PET-OMAD-S (machine-learned potential) predicts that rhombohedral CoPdO3 [R3c, rhombohedral] has a shear modulus (Hill average) of 70.96 GPa, a Young's modulus (Hill average) of 193.2 GPa, an elastic constant C11 of 339.8 GPa, an elastic constant C12 of 201.0 GPa, an elastic constant C13 of 180.0 GPa and an elastic constant C33 of 296.7 GPa.
MACE-MPA-0 (machine-learned potential) gives hexagonal TiZnAl [P6_3/mmc, hexagonal] (+1% [1-100] uniaxial strain) an energy relative to the unstrained cell of 1.023 meV/atom and a uniaxial stress, positive in tension of 2.105 GPa.
LDA+SOC gives Ca2IrAlO6 [C2/m] a net moment of 0.0 μB/atom.
mBEEF gives tetragonal Ba4Bi2S [I4/mmm, tetragonal] a theoretical smallest direct gap of 0.890 eV.